Calculated properties

| Crystal | Space group | Functional | Result |
|---|---|---|---|
| CsPb(CO₃)₂ | C2/c, #15 | r2SCAN | unscreened Drude plasma frequency ħω_p 2.13 eV; lowest unscreened intraband plasma energy over electric-field directions 0.37 eV; lowest plasmon energy 1.67 eV; onset of interband transitions 0.72 eV; width of the transparency window above the plasmon 0.33 eV; opaque-surface solar absorptance α_sol 77 % |
| V4Mn5Al | P4/mmm | r2SCAN | bare plasma frequency ω_pl 4.09 eV; Fermi-surface rms average of v_F 4.19 ×10⁵ m/s; bulk resistivity × electron mean free path 15.2 ×10⁻¹⁶ Ω m²; min. plasma freq. 3.96 eV; largest principal plasma frequency 4.16 eV; resistivity–mean free path product along the best axis 13.9 ×10⁻¹⁶ Ω m² |
| Ni₃Ru₂Ir₄ | C2/m, #12 | r2SCAN | unscreened Drude plasma frequency ħω_p 4.77 eV; lowest unscreened intraband plasma energy over electric-field directions 3.61 eV; −ε′/ε″ (633 nm) 0.57; opaque-surface solar absorptance α_sol 24 %; visible transmittance T_vis at a film thickness of 10 nm 8 %; energy width ΔE of the hyperbolic window 0.00 eV |
| LaMgFeAl₂ | P4/mmm, #123 | r2SCAN | number of electrons in occupied 3p states per Al atom 2.3; E_F-referenced center of mass of the occupied Al 3p partial DOS -2.45 eV |